Computed values

RbKPtC₂ (P3m1, no. 156) by DFT (r2SCAN) → formation energy relative to the convex hull 6 meV atom⁻¹, atomization energy per atom 4.67 eV/atom, crystallographic density Dx 4.55 g/cm3, spin-orbit-corrected formation energy per atom -0.143 eV/atom
Cs₃ErY₂Te₆ (C2/m, no. 12) by r²SCAN+rVV10 → energy offset between the first and second valence bands 0.00 eV
Sc6CuAl5 (Cmmm) by DFT (r2SCAN) → Sc 3d PDOS per atom integrated over occupied states 2.0, centroid of the occupied Sc 3d PDOS (EF = 0) -1.77 eV, Cu 3d PDOS per atom integrated over occupied states 9.7, centroid of the occupied Cu 3d PDOS (EF = 0) -3.02 eV, Al 3p PDOS per atom integrated over occupied states 2.5, centroid of the occupied Al 3p PDOS (EF = 0) -2.52 eV
Cu₃RuS₄ (I4̄2m, no. 121) by DFT (r2SCAN) → avg. Bader charge (Cu) 0.60 e, avg. Bader charge (Ru) 0.76 e, avg. Bader charge (S) -0.64 e